## free-standing (001) slab of polar orthorhombic (Pca21) HfO2 with 8 cation layers, 1 O²⁻ relocated to the positive face from the negative face for every 52 Å², 1 by 2 surface cell, polar direction parallel to c
r2SCAN+rVV10 results
remark: not checked against measurements; the k-mesh can miss a band edge
EA (bulk band edge, negative polar face): 3.00 eV